Computed values

wurtzite-stannite Cu2CdGeS4
functional: HSE06
calculated least direct gap: 1.68 eV
calculated band gap with spin-orbit coupling: 1.67 eV
measured: band gap 2.05 eV (orthorhombic)

Cu15Au4Ge in P4/mmm
functional: r2SCAN
volume: 12.9 Å³/atom